Calculated properties

[DFT-r2SCAN] CGe2Si5 in #156, applied [11-20]–[1-100] shear of +0.75%: lowest optical phonon at the zone centre (negative if imaginary) = 77.62 cm⁻¹
[r2SCAN+D3(BJ)] TeS2 (tellurium disulfide) in #166, -2% isotropic strain within the (0001) plane: lowest optical phonon at the zone centre (negative if imaginary) = 65.80 cm⁻¹